DFT results

- Bi12AuTa3O28 (P1), (1-10) surface: DFT (r2SCAN) surface energy 0.59 J/m²
- InAlO3 (C2/m), (100) face: DFT (PBEsol) surface energy 0.49 J/m²
- Sc2Hf3Ge4 (Pnma), (011) face: DFT (r2SCAN) surface energy 1.63 J/m²
- Ba2IrO4 (C2), (11-1) face: DFT (r2SCAN) (remark: perhaps lowered by a distortion) surface energy 0.81 J/m²